compound & symmetry & theory & theoretical band gap [eV] \\
\hline
Bi$_2$TiO$_5$ (bismuth titanium oxide) & No. 62 & r2SCAN & 2.91 \\